Computed values

formula, symmetry, case, functional, remark, result
monoclinic Ge₂Si₄W₃, Cm, "+2.25% biaxial strain in the (001) plane, other dimensions held", PET-OMat-S (machine-learned potential), -, strain energy Es 20.28 meV atom⁻¹; mean in-plane normal stress in the tension-positive convention 9.589 GPa
rhombohedral CdO₆Sn₂Zn, R3, "+1% biaxial strain in the (0001) plane, other dimensions held", SevenNet-0 (machine-learned potential), -, strain energy Es 2.857 meV atom⁻¹; mean in-plane normal stress in the tension-positive convention 3.501 GPa
B20 cobalt monosilicide, -, +1% biaxial strain in the (001) plane, AM05, -, strain energy Es 3.014 meV atom⁻¹; mean in-plane normal stress in the tension-positive convention 4.437 GPa
tetragonal Ba₂FeMnO₆, P4/mmm, "+3% biaxial strain in the (001) plane, other dimensions held", PET-OMat-S (machine-learned potential), -, strain energy Es 16.88 meV atom⁻¹; mean in-plane normal stress in the tension-positive convention 6.389 GPa
orthorhombic CdMgSSe, Pmm2, "+1% uniaxial strain along [010], other dimensions held", CHGNet 0.3.0 (machine-learned potential), -, "strain energy Es 0.500 meV atom⁻¹; σ (uniaxial, tension positive) 0.594 GPa"
LiNbO3, C2/m, +2% biaxial strain in the (001) plane, GGA-PBE, -, strain energy Es 5.745 meV atom⁻¹; mean in-plane normal stress in the tension-positive convention 3.725 GPa
trigonal N₆Nb₃Ta₂Ti, P3m1, "+1.6% biaxial strain in the (0001) plane, other dimensions held", PET-MAD-S 1.6 (machine-learned potential), -, strain energy Es 10.53 meV atom⁻¹; mean in-plane normal stress in the tension-positive convention 9.620 GPa
monoclinic Al₂Ga₂GeO₈, Cm, +2% uniaxial strain along [001], SevenNet-l3i5 (machine-learned potential), -, "strain energy Es 3.073 meV atom⁻¹; σ (uniaxial, tension positive) 4.572 GPa"
monoclinic AgAl, Pm, +3% biaxial strain in the (001) plane, EAM (force field), -, strain energy Es 7.376 meV atom⁻¹; mean in-plane normal stress in the tension-positive convention 2.055 GPa
orthorhombic AuKS₅, Ibam, +2.4% shear strain between [010] and [001], GGA-PBE, -, strain energy Es 0.194 meV atom⁻¹; shearing stress (τ) 0.094 GPa
Ru4GeSi3, R3, "+2.4% uniaxial strain along [0001], other dimensions held", GGA-PBEsol, -, "strain energy Es 8.838 meV atom⁻¹; σ (uniaxial, tension positive) 8.862 GPa"
rock-salt nickel oxide, -, -2% biaxial strain in the (001) plane, MACE-MPA-0 (machine-learned potential), not the ground state, strain energy Es 9.723 meV atom⁻¹; mean in-plane normal stress in the tension-positive convention -8.367 GPa
trigonal MgO₄Zn₃, P3m1, +1.6% uniaxial strain along [1-100], PET-OMAD-S+D3(BJ) (machine-learned potential), -, "strain energy Es 0.987 meV atom⁻¹; σ (uniaxial, tension positive) 1.757 GPa"
Ba3Ti2SnO9, Cmmm, -1.2% uniaxial strain along [100], r²SCAN, -, "strain energy Es 1.713 meV atom⁻¹; σ (uniaxial, tension positive) -3.489 GPa"
tetragonal Mo₄Nb₂NiW, P4/mmm, +1.5% biaxial strain in the (001) plane, GGA-PBEsol, doubtful: it includes the strain energy of another functional's geometry, strain energy Es 18.64 meV atom⁻¹
orthorhombic HfN₄Nb₃, Pmm2, +1.5% biaxial strain in the (010) plane, PET-MAD-S 1.6 (machine-learned potential), -, strain energy Es 8.836 meV atom⁻¹; mean in-plane normal stress in the tension-positive convention 8.623 GPa